SnWO4(010) on LaGaO3(110)
functional: r2SCAN+rVV10 with HSE06 band edges
VBM of SnWO4 relative to LaGaO3: 1.78 eV
CBM of SnWO4 relative to LaGaO3: -1.95 eV

Rb2Se(111) on CaZn2As2(0001)
functional: r2SCAN+rVV10 with HSE06 band edges
VBM of Rb2Se relative to CaZn2As2: -0.43 eV
CBM of Rb2Se relative to CaZn2As2: 0.99 eV

R3m MoS2(0001) on P42/nmc ZrO2(101)
functional: r2SCAN+rVV10 with HSE06 band edges
VBM of MoS2 relative to ZrO2: 2.64 eV
CBM of MoS2 relative to ZrO2: -1.64 eV

Sn2S3(001) on Ca2PI(0001)
functional: r2SCAN+rVV10 with HSE06 band edges
VBM of Sn2S3 relative to Ca2PI: 0.13 eV
CBM of Sn2S3 relative to Ca2PI: -0.98 eV

P41212 TeO2(101) on P-31m CaSb2O6(11-20)
functional: r2SCAN+rVV10 with HSE06 band edges
VBM of TeO2 relative to CaSb2O6: 1.56 eV
CBM of TeO2 relative to CaSb2O6: 0.88 eV

Sr2In2O5(100) on cubic PbTiO3(110)
functional: r2SCAN+rVV10 with HSE06 band edges
VBM of Sr2In2O5 relative to PbTiO3: 0.26 eV
CBM of Sr2In2O5 relative to PbTiO3: -0.14 eV

InP(110) on cubic CdSe(110), coincidence cell 2
functional: r2SCAN+rVV10
remark: this method missed its lab check
VBM of InP relative to CdSe: 0.39 eV
CBM of InP relative to CdSe: 0.53 eV

rhombohedral LaAlO3(0001) on Li2O(111)
functional: r2SCAN+rVV10 with HSE06 band edges
VBM of LaAlO3 relative to Li2O: -1.70 eV
CBM of LaAlO3 relative to Li2O: -3.12 eV